DFT results

According to PBEsol, Sr2RuNbO6 (space group #123) has a formation energy of -2.52 eV/atom.